Calculated properties

[DFT-r2SCAN] ErMn₁₂ in I4̄m2: bulk modulus B = 68 GPa
[DFT-r2SCAN] Ca₄Au₃As in I4/mmm: bulk modulus B = 56 GPa